Computed values

Within r2SCAN meta-GGA, orthorhombic Ca<sub>4</sub>Pd<sub>2</sub>CuAgP<sub>4</sub> (space group Imm2, No. 44) is found to have a mean nearest-neighbour (NN) distance of silver for a coordination number of 3 of 2.451 Å.